We ran r2SCAN on HSE06 geometries on V_{In} in cubic In2O3 (charge +1, spin 1, on the In site with 6 O at a mean 2.19 Å, about C1 symmetry, nucleus: In with 6 O at 2.07 to 2.29 Å, 2.29 Å from the atom with the most spin) (remark: a lower, rearranged state exists; the state is in doubt; the isotropic part lacks core polarization) and found that its ¹¹⁵In isotropic hyperfine constant is -47.9 MHz and its axial hyperfine parameter b for indium-115 (with A∥ = a + 2b) is -0.62 MHz.
We ran PBEsol at r2SCAN's lattice on Sb on Si's site next to interstitial Cl in diamond cubic Si (space group Fd-3m) (charge 0, C1 symmetry) (remark: may depend on the cell's size and k-points) and found that its length of the defect's Cl-Si bond is 2.115 angstrom.
We ran scalar-relativistic r2SCAN on a pair of neutral B and Xe atoms in vacuum (minimum-energy electronic state among those found) and found that its highest occupied orbital eigenvalue εH at 0.45 Å is -2.46 eV, its highest occupied orbital eigenvalue εH at 0.5 Å is -1.95 eV, its highest occupied orbital eigenvalue εH at 0.6 Å is -2.48 eV, its highest occupied orbital eigenvalue εH at 0.7 Å is -2.35 eV, its highest occupied orbital eigenvalue εH at 0.8 Å is -2.98 eV and its highest occupied orbital eigenvalue εH at 0.9 Å is -3.71 eV.
We ran r2SCAN meta-GGA on D022 Al3Ti(112) with one adsorbed O atom per cell (110 Å² surface cell) (remark: not checked against measurements) and found that its k∥-conserving fraction of electron reflection is 0.67 and its share of reflected electrons that change band is 0.28.
When an isolated pair of neutral Zr and Au atoms (lowest electronic state found, spin-unrestricted) is calculated with scalar-relativistic r2SCAN, the net number of unpaired electrons at 0.35 Å is 1, the net number of unpaired electrons at 0.4 Å is 3, the net number of unpaired electrons at 0.45 Å is 3, the net number of unpaired electrons at 0.5 Å is 5, the net number of unpaired electrons at 0.6 Å is 5 and the net number of unpaired electrons at 0.7 Å is 3.
When P_{N} in β-N4Si3 (neutral phosphorus relaxed away from the 6h nitrogen position, 1×10²⁰ defects per cm³, mean over crystal directions) is calculated with HSE06 (partly with r2SCAN force constants) + T-matrix and Boltzmann transport (remark: the same calculation in r2SCAN missed its lab check; may not be converged in the phonon mesh; this method makes the pure crystal's conductivity far too high), the phonon thermal conductivity kph at 300 K for a Casimir length of 20 nm is 18.9 W/m-K, the phonon thermal conductivity kph at 300 K for a Casimir length of 100 nm is 37.5 W/m-K and the phonon thermal conductivity kph at 300 K for a Casimir length of 1000 nm is 66.7 W/m-K.
When Sn_{As} in AsIn (defects of charge -1, ignoring scattering from mobile carriers) is calculated with PBEsol (partly with r2SCAN force constants) + T-matrix and Boltzmann transport (remark: the same calculation in r2SCAN missed its lab check on dopants that give free carriers; the defect's scattering is probably a little low; the host's gap nearly or wholly closes in this functional), the defect concentration at which κ_latt(300 K) is 10% below its defect-free value is 1.5e+19 cm⁻³ and the defect concentration at which κ_latt(300 K) is 50% below its defect-free value is 4.1e+20 cm⁻³.
When Y,Mo co-doped antipolar orthorhombic Pbca ZrO2 with 12.5% Y and 6.25% Mo on the cation sites (zero pressure, one Zr26Y4Mo2O64 SQS) is calculated with DFT-LDA (remark: not checked against measurements), the shortest pseudocubic lattice parameter is 5.014 angstrom, the intermediate pseudocubic lattice constant is 5.053 angstrom and the longest pseudocubic lattice parameter is 5.226 angstrom.
We ran r2SCAN+rVV10 on the etch step (*Si)2(*SiH)GeH + H2O(g) → (*Si)(*SiH)GeH(OH) + *SiH (H2O breaking the Ge-Si back bond) on Si0.5Ge0.5(100)-(2×1), with one H on each dimer atom (initial bond lengths at one Ge site: Ge–H 1.54 Å, Ge–Si 2.40, 2.41, 2.44 Å, cell area 1.22 nm²) (remark: one random arrangement of the alloy) and found that its length of the newly formed Ge-O bond in the product is 1.81 angstrom and its length of the newly formed Si-H bond in the product is 1.48 angstrom.
We ran harmonic transition-state theory on r2SCAN+rVV10//rev-vdW-DF2 on the elementary step SiH3OH* + * → SiH2OH* + H* on W(110) (remark: the same calculation in rev-vdW-DF2 missed its lab check on barriers; it probably has a faster way to split) and found that its log10(k1/s⁻¹), forward step, T = 200 °C is 12.9, its log10(k1/s⁻¹), forward step, T = 300 °C is 12.9, its log10(k1/s⁻¹), forward step, T = 400 °C is 13.0, its log10 kb (s⁻¹ per site, unit coverages) at 300 °C is 9.1 and its log10 of the reaction probability per incident gas molecule at 300 °C is 0.0.
We ran r2SCAN meta-GGA on substitutional In on the Al site at a mixed-type threading dislocation with b = a + c in AlN (space group No. 186) (1/3⟨11-23⟩ dislocation on (1-100), line parallel to [0001], energetically preferred core among those found, defect–defect distance along the line 10.0 Å) (remark: this method missed its lab check in Si; may not be converged with the cell's size) and found that its binding energy to the dislocation (positive = attractive) at a Fermi level 0.9 eV above the VBM is 1.53 eV and its binding energy to the dislocation (positive = attractive) at a Fermi level 3.58 eV above the VBM is 2.62 eV.
When a surface Ru atom (bonded to 6 Al and 4 Ru, and to 2 C of the adsorbate; 0.2 Å above the adsorbate-free surface's top heavy atom) beside reacted tricarbonyl(2,3-dimethylbutadiene)ruthenium (split into C8H10O2Ru (on Al and Ru) and CO (on Ru)) on bare RuAl (110) substrate (adsorbate coverage of 1.00 per nm²) is calculated with r2SCAN ΔSCF on r2SCAN+rVV10 geometries (remark: its lab check passed, but had no case like this; its calibration, in a metal, may not carry over; other products may be lower), the Ru 3d5/2 core-level binding energy relative to EF (calibrated against one experimental peak) is 279.38 eV.
We ran r2SCAN ΔSCF on an N atom (bonded to 5 Ti at 2.08 to 2.17 Å and 1 Al at 2.28 Å; bonded to the added Al; 2.1 Å into the electrode from the electrode's outer plane) at Al on Ti's site (in the electrode's outer plane) in a stack of monoclinic HfO2(010) sandwiched between TiN(001) electrodes with an excess of 3.7 O atoms/nm² (remark: atoms' shifts narrowly missed their lab check; one small model of the interface) and found that its defect-induced shift in the N 1s binding energy of the same atom is -0.31 eV.
We ran DFT-LDA on tetragonal (P42/nmc) ZrO2 with Sc on 6.25% of the cation sites and F on 3.12% of the anion sites (stress-free, one quasi-random Zr30Sc2O62F2 cell) (remark: not checked against measurements) and found that its one third of the trace of the optical dielectric tensor is 5.48.
When the reaction Al(EtCp)Cl* → Al(EtCp)* + Cl* on Al/Co-terminated CoAl(110) is calculated with optB88-vdW//rev-vdW-DF2 (remark: this method puts whole depositions too far uphill), the reaction energy relative to isolated adsorbed species, without coadsorbate interactions is 0.11 eV.
When SiCl4 adsorbed on fluorinated hexagonal La2O3(0001), with 15.0 F per nm² (associative (non-dissociative) adsorption at 0.83 nm⁻²) is calculated with ωB97M-V//r2SCAN+rVV10 (remark: not checked against measurements; one of several forms of this termination; the surface is metastable, as it has a lower form), the adsorption energy (negative if bound) is -0.64 eV.
We ran DFT (PBEsol) on C_{i} in cassiterite (O2Sn) (most stable configuration on the diffusion path) (remark: a rival form or path lies close; not checked against measurements) and found that its algebraically smallest eigenvalue of Pij, the elastic dipole tensor, in the +4 charge state with EF at the valence-band edge (positive if the crystal expands) is 1.8 eV, its elastic dipole P_mid (intermediate eigenvalue, positive for outward expansion of the crystal), charge +4, EF = VBM is 3.2 eV and its highest elastic dipole principal value for the defect with charge +4, Fermi level at the top of the valence band (expansion positive) is 20.2 eV.
When gaseous CH2FCl (name: chlorofluoromethane) is calculated with ωB97M-V//ωB97X-D3(BJ) (remark: not checked against measurements), the adiabatic EA with the anion optimized to a complex of weakly interacting fragments is 0.30 eV.
When ligand dissociation (Al(CH3CH(CH2)CH3)3F* → Al(CH3CH(CH2)CH3)2F* + CH3CH(CH2)CH3*) on the Al/Ir termination of IrAl(110) is calculated with rev-vdW-DF2 (remark: the barrier may be far too high, as the path may not begin at the reactant's lowest pose; the path may not begin at the reactant's pose), the length of the breaking Al-C bond in the transition state is 2.23 angstrom, the TS imaginary mode frequency with a frozen slab (absolute value) is 349 cm^-1, the net QTAIM charge on the adsorbate in the transition state is -0.59 e and the ZPE correction to the forward barrier is -0.09 eV.
We ran PBE0-D3(BJ)//ωB97X-D3(BJ) on the gas-phase dissociation iPrOH → (CH3)2COH + H (parent molecule: isopropanol) (remark: not checked against measurements) and found that its bond dissociation energy (BDE) at 0 K is 3.75 eV.
When the activated complex of the gas-phase reaction in which SiHCl3 silylates GeCl4 to yield GeCl3SiCl3 and HCl (singlet PES) is calculated with ωB97X-D3(BJ), the bond-forming H···Cl distance is 1.67 angstrom and the BO_Mayer(H–Cl) of the forming bond is 0.33.
When the etch step *AlF2 + *O + HF(g) + H2O(g) → *AlF2-F + *O-H + H2O(g) (HF splitting its H-F bond over AlF2 and O, with H2O as the proton's relay) on a-Al2O3 (7.2 F/nm²) (site with one Al initially bonded to two F (1.65, 1.72 Å) and two O (1.79, 1.82 Å), cell area 1.11 nm²) is calculated with HSE06-D3(BJ)//r2SCAN+rVV10 (remark: not checked against measurements; one patch of a glass that a learned potential made; one site of one small amorphous model; the surface is metastable, as it has a lower form), the combined adsorption energy E_ads of both molecules in the pre-reaction complex (negative if favourable) is -2.15 eV.
We ran binary-encounter-Bethe (BEB) theory on Hartree-Fock orbitals with an ωB97M-V threshold on gaseous InF2(NH2) (name: amidodifluoroindium) (remark: not checked against measurements) and found that its total electron impact ionisation cross-section at 12 eV is 0.115 Å², its total electron impact ionisation cross-section at 15 eV is 0.414 Å², its total electron impact ionisation cross-section at 20 eV is 1.58 Å², its total electron impact ionisation cross-section at 30 eV is 3.79 Å², its total electron impact ionisation cross-section at 50 eV is 6.34 Å² and its total electron impact ionisation cross-section at 70 eV is 7.36 Å².
When an isolated [0001] wire in vacuum, 0.56 nm in diameter, of Pd2Si (space group No. 189) (longitudinal transport at 300 K, one 6-atom Pd4Si2 unit per period) is calculated with PBEsol + non-self-consistent spin-orbit coupling on rescaled r2SCAN geometries (remark: not checked against measurements; partly reconstructed from the ideal cut), the ballistic conductance is 4.51 G₀, the area-normalized ballistic conductance is 1.46 ×10¹⁵ S/m², the bulk-normalized ballistic conductance per area is 3.08 and the fraction of bulk conductivity at the same constant scattering time is 4.28.